DFT results

K2PdAs [Cmcm] by r2SCAN+rVV10, from the Fermi surface → mean plasma frequency 2.05 eV
wurtsalt ZnZrN2, temperature: 300, carriers: holes, doping: 19 by r2SCAN's bands with HSE06's correction to the gap (with spin-orbit coupling) → calculated band gap with spin-orbit coupling 3.20 eV
PtGeTe3 [R3m] by optB86b-vdW → density 8.28 g/cm³, energy above competing phases 26 meV/atom, states at Fermi level 0.33 per eV per atom
LaTc4Si2 [Cmmm] by isotropic Eliashberg theory in PBEsol → superconducting temperature by isotropic Eliashberg theory 5.4 K
wurtz-stannite Ag2CdGeS4 by DFT (r2SCAN) → energy of formation -0.45 eV per atom
ScNiAl5 [P4/mmm] by DFT (r2SCAN) → density 3.52 g/cm³, energy above competing phases 11 meV/atom, cohesive energy 4.31 eV/atom, states at Fermi level 0.29 per eV per atom
BaCd2Bi2 [P-3m1] by r2SCAN+rVV10 → density 7.60 g/cm³, energy above competing phases 1 meV/atom, cohesive energy 2.52 eV/atom, states at Fermi level 0.046 per eV per atom
HgC4F6 [P-1] by hybrid DFT (HSE06) → calculated least direct gap 5.27 eV